Computed values

Task: estimate the HSE06 result for V_O near the SiO$_{2}$/polar-face 4H-SiC interface (model 3) (2.7 Å into the amorphous SiO2 from interface 1, the Si face, (0001), of 4H-SiC against SiO2, at a site bonded to 2 Si) (remark: one site in one model; a metastable level; this method missed its lab check; includes rebonding).
Answer: mass-weighted displacement ΔQ between the charge states (+2/+1) 5.6 amu^½ Å